r2SCAN predicts that the (v_O + v_O) complex in baddeleyite-type hafnium oxide has a binding energy (positive if they attract) (v_O(-1) + v_O(-1) → v_O–v_O(-2)) of 0.45 eV and a binding energy (positive if they attract) (v_O(-2) + v_O(-1) → v_O–v_O(-3)) of 0.48 eV.
HSE06 predicts that Al on Si's site next to interstitial H in α-quartz SiO2 [P3221] has a binding energy (positive if they attract) (Fermi level at the valence band's top) of 0.46 eV, a binding energy (positive if they attract) (Fermi level at mid-gap) of 1.79 eV and a binding energy (positive if they attract) (between neutral defects) of 6.04 eV.
r2SCAN gives the (Sc_Zr + La_Zr) complex in monoclinic zirconia [P21/c] a binding energy (positive if they attract) (La_Zr(-1) + Sc_Zr(-1) → La_Zr–Sc_Zr(-2)) of -0.09 eV.
HSE06 predicts that the (Si_Hf + Ga_Hf) complex in monoclinic ordered Hf0.5Zr0.5O2 [Pc] (ordered alloy phase) has a binding energy (positive if they attract) (Fermi level at mid-gap) of 0.58 eV and a binding energy (positive if they attract) (between neutral defects) of 0.87 eV.
HSE06 predicts that B on Si's site next to a vacancy of Si in zinc-blende SiGe [F-43m] (an ordered alloy) (remark: B_Si–v_Si can rearrange into a lower defect; B_Si(-1) can rearrange into a lower defect) has a binding energy (positive if they attract) (Fermi level at mid-gap) of 0.02 eV and a binding energy (positive if they attract) (between neutral defects) of 0.59 eV.
r2SCAN predicts that the (Se_As + Be_Ga) complex in cubic gallium arsenide has a binding energy (positive if they attract) (Be_Ga(-1) + Se_As(+1) → Be_Ga–Se_As(0)) of 0.44 eV.
r2SCAN gives the (Na_Zn + In_Zn) complex in wurtzite zinc oxide [P63mc] (remark: a level of Na_Zn may be missing) a binding energy (positive if they attract) (In_Zn(+1) + Na_Zn(-1) → In_Zn–Na_Zn(0)) of 0.48 eV.
r2SCAN predicts that the (Na_Cd + In_Cd) complex in zincblende cadmium telluride [F-43m] has a binding energy (positive if they attract) (In_Cd(+1) + Na_Cd(-1) → In_Cd–Na_Cd(0)) of 0.31 eV.